Computed values

1. Mo3W2Ta3 (space group #71), under uniaxial strain of +2.4% in the [010] direction: r2SCAN density of states within about 0.2 eV of the Fermi energy 0.459 states/eV per atom, ΔE vs. the undeformed cell 7.470 meV atom⁻¹, applied uniaxial stress (σ > 0 for tension) 5.795 GPa